Computed values

compound & case & theory & remark & result \\
\hline
bare W(110) surface & reaction Al(iBu)3 → Al(iBu)2* + iBu* (Al(iBu)3 = triisobutylaluminium) at a full inhibitor layer of (dimethylamino)trimethylsilane (bound by SiMe3(NMe2) → SiC5H14N* + ½ H2; 2.0 per nm²), slab cell with a surface area of 1.48 nm² & rev-vdW-DF2//r2SCAN+rVV10 & not checked against measurements; from a constrained structure, not a true saddle; the inhibitors move aside, over an unknown barrier & transition-state energy (relative to the separated reactants) 1.02 eV; activation barrier (from the adsorbed state) 1.75 eV; shift of the transition-state energy by the inhibitor (inhibited less uninhibited surface, each at its best site) 3.61 eV \\
HfO$_2$ (amorphous, bare surface) & reaction Mo(PhEt)2 → Mo(PhEt)* + PhEt (Mo(PhEt)2 = bis(ethylbenzene)molybdenum), slab cell with a surface area of 1.19 nm² & r2SCAN+rVV10 & an unconfirmed saddle; one patch of a glass that a learned potential made & Bader charge of the reacting O atom at the transition state -1.32 e; Bader charge of the reacting Mo atom at the transition state 1.21 e \\